crystal  symmetry  method  result
TiVC2  R-3m  PBEsol  density of states within about 0.2 eV of the Fermi level 0.401 states/eV per atom; mean Fermi velocity 4.222 10⁵ m/s
rocksalt SnSe  Fm-3m  PBEsol  elastic constant C11 146.4 GPa; highest zone-centre vibration of the computed cell 90.21 cm⁻¹